Simulation summary

* sapphire (Al2O3), C-H pair (C_O–H_i), spin-polarized, total moment 1 μB at charge state 0 and 0 μB at charge state -1: DFT-HSE06 (remark: such values missed their lab check) full width at half maximum of the emission band at 0 K for electron capture at charge 0 0.79 eV, emission bandwidth at 0 K for hole capture by a center of charge -1 0.70 eV